Calculated properties

Q: What does PBEsol give for GaBP₂ in R3m, no. 160 (-4.5% biaxial strain in the (0001) plane) (remark: without LO-TO splitting)?
A: The maximum zone-center phonon frequency (no LO-TO splitting) is 720 cm⁻¹.

Task: estimate the PBE+D3(BJ) result for 3R-TaS₂ (started as R3m (form 1)).
Answer: formation enthalpy -1.17 eV per atom
In experiments on TaS2 (hexagonal), the formation enthalpy is -354 kJ/mol, or -1.223 eV/atom (298 K).

Task: estimate the HSE06 result for 1T-ZrSe₂ in P3̄m1, no. 164.
Answer: theoretical bandgap energy 0.82 eV
In the lab, it shows a band gap of 1.1 eV (1T).

Task: estimate the HSE03 result for Ge₂VSbTe₅ in P3m1, no. 156.
Answer: magnetic moment per atom 0.23 Bohr magnetons per atom